Computed values

Task: estimate the DFT-r2SCAN result for Ca2Hf7O16 in R-3, rhombohedral.
Answer: magnetic moment 0.00 Bohr magnetons per atom

Q: What does r2SCAN+rVV10 give for Mn3(P2S6)S in P3m1, trigonal?
A: The magnetic moment is 0.00 Bohr magnetons per atom.

Task: estimate the DFT-r2SCAN result for TaOs2 in I4_1/amd, tetragonal.
Answer: bulk modulus B 330 GPa

Task: estimate the PBEsol+DMFT at 600 K result for La3PdAlS7 in P6_3, hexagonal (double counting: following, bands: pbesol, kelvin: 600).
Answer: magnetic-ion share of the DOS at whichever edge of that gap has the smaller share 0.00 %

Task: estimate the DFT-r2SCAN result for a (0 0 1)-oriented surface of Pd2PtCuHg2 in P4mm, tetragonal.
Answer: surface energy σ 1.12 J/m2

Q: What does DFT-HSE06 give for ClF3 in Pnma, orthorhombic?
A: The calculated direct band gap is 4.94 eV.

Task: estimate the DFT-r2SCAN result for BaVAg6 in P4/nmm, tetragonal.
Answer: heat of formation -0.06 eV per atom

Q: What does DFT (HSE06) give for Fe6GeO8 in R-3, rhombohedral (start: HSE06)?
A: The bandgap of the HSE06 calculation used as input to G0W0 is 2.54 eV.

Task: estimate the PBEsol+DMFT at 600 K with a fixed double counting result for Co2TiIn in Fm-3m (double counting: fixed, bands: pbesol, kelvin: 600).
Answer: magnetic-ion character at the poorer band edge in DMFT, set to 0 if gapless or if a wide band determines the gap 0.00 %

Q: What does DFT-r2SCAN give for L10 VRh?
A: The calculated energy gap is 0.00 eV.

Task: estimate the DFT-r2SCAN result for a (0 0 1)-oriented surface of MnCo3 in P4/mmm, tetragonal.
Answer: surface energy σ 2.55 J/m2

Task: estimate the r2SCAN+U result for InGaV2O6 in C2/m, monoclinic.
Answer: calculated direct band gap 1.21 eV

Q: What does r2SCAN+rVV10 give for DyAl2PBr6 in Cm, monoclinic (remark: 4f moments left out)?
A: The magnetic moment is 0.00 Bohr magnetons per atom.

Q: What does DFT-r2SCAN give for Ba3MoS6 in Cmc2_1, orthorhombic?
A: The heat of formation is -1.61 eV per atom.

Task: estimate the r2SCAN+rVV10 result for Zn3Sb2P4 in P2.
Answer: atomic volume 23.1 Å³ per atom

Task: estimate the DFT-r2SCAN result for BaGeO2 in P-1, triclinic.
Answer: atomic volume 18.4 Å³ per atom